1. adsorbed Sn atom (Sn_ad) on free-standing monolayer 1T-HfS₂: HSE charge state with the lowest formation energy at midgap E_F 2 e, stable charge state, max. 2 e, lowest thermodynamically stable charge state 0.00 e
2. tantalum mononitride in P6̄2m, C interstitial, energetically preferred kick-out site, C on the N site with the N atom pushed off-lattice, C coordinated by 5 Ta: r²SCAN shortest C-Ta interatomic distance 2.07 Å, C offset from the closest perfect-lattice N position (a vacancy) 0.01 Å
3. amorphous In-Ga-Zn-O (In:Ga:Zn = 4:1:1), O atom (of those within 4 Å) whose 1s level changes most at interstitial H (charge -1): LAK on r²SCAN geometries (remark: such values missed their lab check; a learned potential made the glass; some sites aren't minima in HSE06; some sites include a lasting rearrangement of the glass; most sites probably have a lower form) mean absolute ¹⁷O NQCC (C_Q) for the 4 sites with a first coordination shell of 2 In and 1 Zn 3.37 MHz, mean abs(C_Q) of ¹⁷O over 3 sites coordinated by 3 In 4.85 MHz, mean abs(C_Q) of ¹⁷O over 4 sites coordinated by 4 In 2.25 MHz, mean absolute ¹⁷O NQCC (C_Q) for the 3 sites with a first coordination shell of 1 In and 2 Ga 5.36 MHz
4. 2×1-reconstructed Si(100) surface with each dimer atom capped by a single hydrogen atom, reaction Si-H* + SiH3(NMe2) → Si-SiH3* + HNMe2 (ligand exchange on a hydrogen-ended surface), in-plane supercell area of 1.18 nm²: transition-state theory on HSE06-D3(BJ)//r²SCAN+rVV10 with a CCSD(T) cluster correction (remark: not checked against measurements) log10(k_f/s⁻¹) at 300 °C starting from the adsorbed pre-reaction complex 1.7, log10(k_f/s⁻¹) at 400 °C starting from the adsorbed pre-reaction complex 3.2
5. H-decorated V_O near the interface between the (001) face of monoclinic HfO₂ and amorphous SiO₂, 0.5 Å inside the m-HfO₂ layer, measured from interface 2: r²SCAN (remark: one site in one model; not checked against measurements) binding energy E_b referenced to an isolated H atom, positive for a bound state, with the defect charge unchanged at 0 2.40 eV, binding energy E_b referenced to an isolated H atom, positive for a bound state, with the defect charge unchanged at -1 3.51 eV, binding energy (positive if bound) relative to a free H atom (Fermi level at the CBM of monoclinic HfO2) 3.51 eV
6. reaction Ru(CO)4* → Ru(CO)3* + CO* on Ru/Si-terminated CsCl-type RuSi(110) precovered with 3.1 N(CH3)2 per nm², in-plane cell area 0.97 nm²: harmonic transition-state theory on r²SCAN+rVV10//rev-vdW-DF2 (remark: the same calculation in rev-vdW-DF2 missed its lab check on clean surfaces' barriers; the surface itself rearranges; may be too fast, as any rise to the separated fragments isn't counted) log10 of the forward rate constant in s⁻¹ at 200 °C 2.5, log10 of the forward rate constant in s⁻¹ at 300 °C 4.2, log10 of the forward rate constant in s⁻¹ at 400 °C 5.4, base-10 logarithm of the reaction probability per incident gas molecule at 300 °C, if not blocked by the layer 0.0
7. OH-terminated amorphous SiO₂ (4.1 OH nm⁻²), reaction O-H* + O-Ga(NMe2)2* → (O)2Ga(NMe2)* + HNMe2 (later ligand exchange; following O-H* + Ga(NMe2)3 → O-Ga(NMe2)2* + HNMe2; the grafted Ga is bonded to one O and one OH of the surface), in-plane supercell area of 1.45 nm²: HSE06-D3(BJ)//r²SCAN+rVV10 (remark: r2SCAN+rVV10 missed its lab check on barriers; one patch of a glass that a learned potential made; the path ends above the lowest product, and the step's own rise may be far lower; the starting surface has a lower form) overall E_a (max. rise from any state to a later state, incl. desorption) 2.41 eV
8. 2H-MoTe2 in P63/mmc, I on Te's site: HSE (remark: this method missed its lab check on levels) ZPL (h⁺ capture at q = 0) 0.78 eV, reorganization energy for hole capture by the q = 0 defect 0.18 eV, ⟨ħω⟩ (h⁺ capture, initial q = 0) 21 meV, lower limit of the Huang-Rhys parameter for hole capture at q = 0 8.6, classical barrier height E_b for nonradiative h⁺ capture at q = 0 0.48 eV, luminescence peak if a centre of charge 0 captures a hole radiatively 0.60 eV
9. reaction AlH(MeCp)* → AlH* + (MeCp)* on Al-terminated D023-ZrAl3(110): optB88-vdW//rev-vdW-DF2 (remark: the same calculation in rev-vdW-DF2 missed its lab check) activation barrier relative to the adsorbed reactant 0.53 eV
10. TiSi2 in Cmcm, Nb migration by the interstitial mechanism, axes a < c < b: PBEsol on r²SCAN geometries (remark: not checked against measurements) E_m in the (010) plane 1.88 eV, migration barrier in all three dimensions 3.30 eV, transition-state solution energy of Nb, highest saddle, vs. elemental bulk Nb 6.41 eV, true interstitial energy above the ground-state configuration on a host lattice site 0.92 eV, direct interstitial hopping barrier (no intermediate substitutional configuration) 2.31 eV
11. substrate-free film of 6 cation layers cut parallel to (101̄0) from a wurtzite-type GaN crystal (P63mc), 1 Y (on Ga) per 33 Å² 2×1 cell, clean faces, dopants in the first cation layer: r²SCAN+rVV10 (remark: not checked against measurements; the k-mesh can miss a band edge) E_vac − E_VBM at the surface closest to the dopants 3.64 eV, ionization potential on the side away from the dopants 5.93 eV, EA (surface nearest the dopants) 1.86 eV, χ (surface far from the dopants) 4.15 eV, calculated bandgap energy (counting any surface states) 1.78 eV
12. an extra Mo atom in amorphous TiSi2O6, mean over cells' lowest sites: DD-PBE0 on r²SCAN geometries (remark: not checked against measurements; a learned potential made the glass; charge or spin leaves the guest in some cells; an electronic state is unsure; this method may prefer other sites) transition level ε(+1/0) measured from the VBM 4.96 eV